Simulation summary

r²SCAN shifted to the HSE06 gap predicts that BaNpO6Ti [P-31c, No. 163] has a photon energy hν at the 1 per micron onset of direct absorption of 3.81 eV, a theoretical absorption onset relative to the band gap of 0.30 eV, a photon energy hν at the 10 per micron onset of direct absorption of 4.77 eV, a direct absorption coefficient at 589 nm of 0.00 per μm and a maximum theoretical PV efficiency for a 0.5-micrometer-thick absorber (direct absorption only) of 0.2 %. r²SCAN+rVV10 shifted to the HSE06 gap predicts that C17H14CuN5S [P-1] has a photon energy hν at the 1 per micron onset of direct absorption of 3.05 eV, a theoretical absorption onset relative to the band gap of 0.21 eV, a photon energy hν at the 10 per micron onset of direct absorption of 4.78 eV, a direct absorption coefficient at 589 nm of 0.00 per μm and a maximum theoretical PV efficiency for a 0.5-micrometer-thick absorber (direct absorption only) of 3.7 %.